Simulation summary

r2SCAN gives Y2NiCu3Al4 (space group P-4m2) an imaginary part of the interband dielectric function at 0.5 eV of 75, an imaginary part of the interband dielectric function at 0.75 eV of 39, an imaginary part of the interband dielectric function at 1 eV of 28, an imaginary part of the interband dielectric function at 1.25 eV of 18, an imaginary part of the interband dielectric function at 1.5 eV of 17 and an imaginary part of the interband dielectric function at 2 eV of 7.8.
r2SCAN gives Mg2Rh5AuB2 (space group P4/mbm) an imaginary part of the interband dielectric function at 3 eV of 12 and an imaginary part of the interband dielectric function at 5 eV of 6.2.
r2SCAN predicts that CaMgAuAl (space group C2/m) has an imaginary part of the interband dielectric function at 3 eV of 11 and an imaginary part of the interband dielectric function at 5 eV of 3.4.
r2SCAN+rVV10 predicts that TlAgSbBr6 (space group P-31c) has an imaginary part of the interband dielectric function at 0.5 eV of 13, an imaginary part of the interband dielectric function at 0.75 eV of 7.8, an imaginary part of the interband dielectric function at 1 eV of 1.2, an imaginary part of the interband dielectric function at 1.25 eV of 0.75, an imaginary part of the interband dielectric function at 1.5 eV of 0.51 and an imaginary part of the interband dielectric function at 2 eV of 0.81.